Relaxed structures from a DFT study of interstitial Mn in ScAl7N8 (Cm)

They can include metastable forms and reference structures, such as a clean host or a free molecule. Learned potentials proposed many of the starting structures, and made any amorphous part.

A periodic cell (Al28MnN32Sc4, net moment 1 μB), relaxed in DD-RSH-CAM with forces of up to 0.10 eV/Å left:
65
Lattice="-5.0116 6.3218 5.4805 5.0116 6.3218 -5.4805 -5.0257 6.3218 -5.484" pbc="T T T"
Al 0.021 11.047 -8.207
N -0.688 9.523 -7.426
Al -2.604 9.589 -7.395
N -0.533 12.639 -7.296
Al -2.44 12.66 -7.303
Al -2.517 15.789 -7.327
Mn -1.461 7.864 -6.369
N 2.032 6.33 -5.474
N -2.908 6.38 -5.523
Al 0.102 6.4 -5.451
Al -4.998 9.474 -5.474
N -3.044 9.473 -5.473
Sc 0.114 9.472 -5.475
N 2.17 9.47 -5.504
Sc -5.013 12.652 -5.451
N -2.952 12.651 -5.486
N -3.016 15.83 -5.467
Al -4.974 15.824 -5.429
Al -2.449 11.073 -4.554
Al -2.449 14.218 -4.555
Al 2.6 7.911 -4.538
N -5.554 7.975 -4.488
N -5.577 10.955 -4.516
N -0.589 11.157 -4.509
N -5.578 14.335 -4.482
N -5.58 17.325 -4.492
Al -2.542 7.929 -4.361
N -0.651 7.872 -4.369
N 1.912 4.824 -2.759
Al -4.978 11.013 -2.76
Al -0.012 11.057 -2.757
N -3.065 4.74 -2.731
Al 0.014 4.811 -2.75
Al -5.014 7.914 -2.701
Al 0.026 7.899 -2.686
N 1.947 7.889 -2.729
N -3.061 11.04 -2.727
Al -4.928 14.25 -2.714
N -3.032 14.242 -2.747
N -3.123 7.922 -2.618
Al -7.537 12.51 -1.963
Al -2.393 3.162 -1.851
N -0.481 3.173 -1.86
N -0.626 6.333 -1.889
N -5.652 9.477 -1.932
N -5.601 12.557 -1.942
Al -2.487 12.647 -1.856
N -0.598 12.643 -1.945
Al -2.506 6.315 -1.801
Al -2.428 9.499 -1.781
N -0.523 9.494 -1.778
Al -4.982 6.321 0.035
N -3.015 6.314 0.04
Sc -5.012 9.519 -0.005
N -2.944 9.503 0.027
Sc -10.001 12.647 -0.021
Al -2.423 4.708 0.92
Al -2.438 7.93 0.947
Al -7.445 11.117 0.928
Al -2.436 11.072 0.935
N -5.585 7.833 0.958
N -5.573 11.206 0.967
N -3.124 4.669 2.693
Al -4.983 7.883 2.715
N -3.082 7.886 2.735

A periodic cell (Al28MnN32Sc4, net moment 3 μB), relaxed in DD-RSH-CAM:
65
Lattice="-5.0116 6.3218 5.4805 5.0116 6.3218 -5.4805 -5.0257 6.3218 -5.484" pbc="T T T"
Al 0.025 11.059 -8.213
N -0.699 9.549 -7.448
Al -2.621 9.61 -7.398
N -0.534 12.647 -7.3
Al -2.442 12.668 -7.307
Al -2.52 15.789 -7.33
Mn -1.389 7.871 -6.384
N -2.975 6.343 -5.491
N 2.066 6.322 -5.467
Al -5.004 9.484 -5.465
N -3.064 9.483 -5.469
Sc 0.12 9.481 -5.483
N 2.185 9.479 -5.502
Sc -5.008 12.651 -5.461
N -2.947 12.65 -5.488
N -3.016 15.824 -5.472
Al 0.153 6.37 -5.424
Al -4.971 15.818 -5.439
Al -2.452 11.069 -4.554
Al -2.435 14.218 -4.571
Al 2.603 7.926 -4.536
N -5.557 7.987 -4.48
N -5.579 10.969 -4.509
N -0.594 11.157 -4.509
N -5.569 14.329 -4.486
N -5.578 17.31 -4.496
N -0.67 7.836 -4.394
Al -2.574 7.904 -4.367
Al 0.003 4.808 -2.75
N 1.902 4.836 -2.763
Al -4.979 11.01 -2.757
Al -0.014 11.06 -2.76
N -3.013 14.245 -2.763
N -3.063 4.736 -2.723
Al -5.017 7.919 -2.701
Al 0.014 7.897 -2.701
N 1.936 7.891 -2.735
N -3.063 11.042 -2.725
Al -4.892 14.271 -2.738
N -3.125 7.922 -2.615
N -0.602 12.646 -1.958
N -0.478 3.174 -1.855
N -0.631 6.332 -1.894
N -5.655 9.479 -1.93
Al -7.55 12.509 -1.928
N -5.592 12.55 -1.916
Al -2.483 12.648 -1.864
Al -2.389 3.163 -1.846
Al -2.508 6.315 -1.798
Al -2.429 9.499 -1.784
N -0.527 9.493 -1.789
Al -4.984 6.318 0.035
N -3.018 6.316 0.043
Sc -5.011 9.515 -0.004
N -2.941 9.498 0.027
Sc -0.008 12.646 -0.014
Al -2.423 4.716 0.928
Al -7.462 11.112 0.932
Al -2.424 11.057 0.941
N -5.573 7.831 0.958
Al -2.431 7.927 0.954
N -5.578 11.197 0.968
N -3.126 4.677 2.702
Al -4.977 7.885 2.718
N -3.075 7.893 2.749
